First-principles data

| compound | space group | system | theory | remark | result |
|---|---|---|---|---|---|
| aqueous Ge-O scission with HCl as the etching species (Ge(OH)3-OSiH3 cluster for SiGe oxide) | - | associative mechanism, 3 additional explicit waters, preformed etchant complex at 1 mol/L | ωB97M-V/C-PCM//B3LYP-D4 | this method missed its lab check | ΔG(separated reactants → reactant complex) at 25 °C 17.4 kJ mol⁻¹; Gibbs energy of activation Δ‡G for TS1 measured from the isolated reactants (formation of the Ge-Cl bond, 25 °C) 23.5 kJ mol⁻¹; relative free energy ΔG of the adduct IM1 at 25 °C (separated reactants taken as zero) 15.8 kJ mol⁻¹; Gibbs free energy of TS2 (2 H transfers) relative to the separated reactants at 25 °C 26.5 kJ mol⁻¹; second-intermediate free energy referenced to the free reactants (adduct, 25 °C) 22.6 kJ mol⁻¹; relative Gibbs energy of TS3 (Ge-O scission, 25 °C, separated reactants = 0) 23.5 kJ mol⁻¹ |
| Ta((CH3)3CNH2)(NH2)(ad) → Ta(NH2)(ad) + (CH3)3CNH2(ad) (ε-TaN(10-11) slab, N termination) | - | - | rev-vdW-DF2 | this method puts whole depositions too far uphill | ΔEr (each adsorbed species calculated separately) -0.25 eV |
| gaseous SnI2 | - | name: tin diiodide | ωB97M-V//ωB97X-D3(BJ) | not checked against measurements; probably a little low, as the bonds to iodine come out too short | EA_v 1.67 eV; VDE of the anion 1.96 eV |
| reaction 9 Cu(P(CH3)3)Cp(g) + 13 [Al(CH3)2Cl]2(g) → Cu9Al4(s) + 9 AlCp(g) + 13 Al(CH3)Cl2(g) + 9 P(CH3)3(g) + 39 CH3(g) | - | - | rev-vdW-DF2 | this method missed its lab check, putting depositions too far uphill | ZPE-uncorrected reaction energy (electronic energies only) 89.47 eV; thermodynamic driving force as ΔG of reaction at 200 °C, each gas at 1 bar 51.34 eV; thermodynamic driving force as ΔG of reaction at 300 °C, each gas at 1 bar 44.46 eV; thermodynamic driving force as ΔG of reaction at 400 °C, each gas at 1 bar 37.68 eV |
| gaseous HfCp(OMe)3⁻ | - | doublet, anion of: (cyclopentadienyl)trimethoxohafnium | ωB97X-D3(BJ) | the ion is at best metastable | smallest angle between two Hf–O bonds at the same Hf atom 84 °; maximum O-Hf-O angle 143 ° |
| monoclinic ZrO2 | - | interstitial As, under the most favourable growth conditions for the dopant, Δμ_As = 0 eV relative to the elemental phase | r2SCAN with HSE06 band edges | a lower state may be missing; not checked against measurements | E_form (EF at midgap) 3.73 eV |
| (Al, P) co-doped rutile TiO2 with 1 Al and 1 P on Ti sites in 16 formula units | - | lowest in energy of the arrangements tried, relaxed to σij = 0, P1 space group, indexed on the ideal rutile cell with a ≤ b | LDA | the same calculation in PBEsol on the r2SCAN+rVV10 structure missed its lab check; the rutile cell can't hold a distortion that may lower it | ion-clamped dielectric constant in the a direction 6.38; ε∞ along b 6.43; electronic (ion-clamped) permittivity along c 7.61 |
| In-Ga-Zn oxide (amorphous, 4:1:1 metal atomic ratio) | - | O atom (bonded to 2 In and 1 Ga at 1.86 to 2.14 Å), sample 4, generated by quenching, no defect introduced | r2SCAN with semicore states | such values missed their lab check; a learned potential made the glass | NQCC C_Q for ¹⁷O 5.41 MHz |
| Pt2ZrIn | Fm-3m | r2SCAN structure | r2SCAN + Boltzmann transport with a constant relaxation time | this method missed its lab check on Hall coefficients for a constant mean free path; the lattice has imaginary phonons at 295 K in one or more functionals | weak-field ordinary Hall coefficient at 295 K 0.223 ×10⁻¹⁰ m³/C |
| In-Ga-Zn oxide (amorphous, 5:1:3 metal atomic ratio) | - | In atom (bonded to 6 O; 2.64 Å from the defect) at interstitial H (charge +1; as a hydroxyl; nearest metals Zn at 2.4 Å, In at 2.6 Å, Ga at 2.6 Å, In at 2.8 Å and In at 3.1 Å) | r2SCAN | such values missed their lab check, which had only other elements; a learned potential made the glass | ¹¹⁵In C_Q 174 MHz; EFG asymmetry parameter η 0.60 |
| rearranged RuI2(CO)3⁺ → RuI(CO)3⁺ + I (gas phase) | - | - | ωB97M-V//ωB97X-D3(BJ) | not checked against measurements | 0 K dissociation energy 1.56 eV |
| polar o-ZrO2 co-doped on the cation sublattice with La (6.25%) and Mo (3.12%) | - | no applied stress, one SQS realization with cell contents Zr29La2MoO64 | r2SCAN+rVV10 | - | effective coordination of La atoms 6.8; d_mean(La), bond length 2.378 angstrom; effective coordination of Zr atoms 6.6; d_mean(Zr), bond length 2.146 angstrom; effective coordination of Mo atoms 5.4; d_mean(Mo), bond length 1.929 angstrom |
| neutral F atom interacting with a neutral La atom in vacuum | - | lowest-lying state found, measured from the free-atom dissociation limit | scalar-relativistic LDA | not checked against measurements; the basis may hold a barely bound electron too tightly | two-body interaction energy at 0.35 Å separation 2529.1 eV |
| amorphous WO3 with 4.1 OH per nm² (a model of tungsten's native oxide) | - | reaction O-H* + hexyne → O-(hexyne·H)* (hexyne = 3-hexyne), 1.46 nm² cell | optB88-vdW//r2SCAN+rVV10 | r2SCAN+rVV10 missed its lab check on barriers; one patch of a glass that a learned potential made | activation energy from the adsorbed state 1.00 eV; TS energy relative to separated reactants -0.04 eV |
| ZrCp(NMe2)3 adsorbed on bare rutile TiO2(110) | - | coverage 0.87 per nm², reacted: split into ZrC9H17N2 (on O and Ti) and C2H6N (on Ti), 1 Zr-N bond opened | rev-vdW-DF2//r2SCAN+rVV10 | not checked against measurements; depends on the slab's thickness; other products may be lower | adsorption energy of the reacted state relative to the gas-phase molecule (negative if exothermic) -3.61 eV |
| neutral Cu atom interacting with a neutral Kr atom in vacuum | - | putative electronic ground state | scalar-relativistic r2SCAN | - | highest occupied orbital eigenvalue εH at 2 Å -3.94 eV; highest occupied orbital eigenvalue εH at 2.2 Å -4.14 eV; highest occupied orbital eigenvalue εH at 2.4 Å -4.36 eV; highest occupied orbital eigenvalue εH at 2.6 Å -4.57 eV |